Simulation summary

Formula; Case; Functional; N 2p share of the extra electron's orbital in the much stretched anion [%]; F 2p share of the extra electron's orbital in the much stretched anion [%]; Root-mean-square radius of the extra electron's orbital in the much stretched anion [Å]
gaseous CF3NF2; name: pentafluoromethylamine; ωB97M-V//ωB97X-D3(BJ); 50; 45; 1.4